First-principles data

6-layer stack of WS2 in AbA BcB CaC AbA BcB AbA stacking, site order: bottom to top, uppercase = anion by HSE06 on r2SCAN+rVV10 geometries (remark: not checked against measurements) => mean on-site electrostatic potential of layer 2 with respect to that of layer 1 (layers labeled from the bottom) -41.7 mV, mean on-site electrostatic potential of layer 3 with respect to that of layer 2 (layers labeled from the bottom) -49.3 mV, mean on-site electrostatic potential of layer 4 with respect to that of layer 3 (layers labeled from the bottom) -49.7 mV, mean on-site electrostatic potential of layer 5 with respect to that of layer 4 (layers labeled from the bottom) -49.3 mV, mean on-site electrostatic potential of layer 6 with respect to that of layer 5 (layers labeled from the bottom) 41.1 mV
5-layer stack of H-MoTe2 in AbA BcB CaC BcB CaC stacking, site order: bottom to top, uppercase = anion by DFT (LDA) (remark: not checked against measurements) => mean on-site electrostatic potential of layer 2 with respect to that of layer 1 (layers labeled from the bottom) -54.9 mV, mean on-site electrostatic potential of layer 3 with respect to that of layer 2 (layers labeled from the bottom) -63.6 mV, mean on-site electrostatic potential of layer 4 with respect to that of layer 3 (layers labeled from the bottom) 58.9 mV, mean on-site electrostatic potential of layer 5 with respect to that of layer 4 (layers labeled from the bottom) -75.5 mV
6-layer WSe2 with AbA CaC AbA CaC AbA BcB stacking, site order: bottom to top, uppercase = anion by r2SCAN+rVV10 (remark: not checked against measurements) => mean on-site electrostatic potential of layer 2 with respect to that of layer 1 (layers labeled from the bottom) 54.1 mV, transferred electron density Δn from layer 1 (lower) to layer 2 (upper) -1.53 ×10¹² cm⁻², mean on-site electrostatic potential of layer 3 with respect to that of layer 2 (layers labeled from the bottom) -46.7 mV, transferred electron density Δn from layer 2 (lower) to layer 3 (upper) 1.50 ×10¹² cm⁻², mean on-site electrostatic potential of layer 4 with respect to that of layer 3 (layers labeled from the bottom) 47.0 mV, transferred electron density Δn from layer 3 (lower) to layer 4 (upper) -1.50 ×10¹² cm⁻²
a 4-layer stack of GaSe in AbbA CaaC BccB CbbC stacking, sites lettered from the bottom, anions in capitals by rev-vdW-DF2 (remark: not checked against measurements) => mean on-site electrostatic potential of layer 2 with respect to that of layer 1 (layers labeled from the bottom) 36.7 mV, mean on-site electrostatic potential of layer 3 with respect to that of layer 2 (layers labeled from the bottom) 24.2 mV, mean on-site electrostatic potential of layer 4 with respect to that of layer 3 (layers labeled from the bottom) -12.8 mV